When a Ga atom (bonded to 4 O; 3.84 Å from the defect) at an O vacancy holding one H (charge -1; as H on metal; the missing O was bonded to 2 In and 1 Ga; nearest metals Ga at 1.8 Å, In at 2.2 Å, In at 2.5 Å, Ga at 3.2 Å and In at 3.5 Å) in amorphous InGaZnO4 of low density (5.24 g/cm³) is calculated with HSE06 on r2SCAN geometries (remark: such values missed their lab check; a learned potential made the glass; metals trap two of the electrons, and in HSE06 such forms are almost never as stable as charge +1; includes a lasting rearrangement of the glass), the gallium-71 quadrupolar coupling C_Q is -27.0 MHz.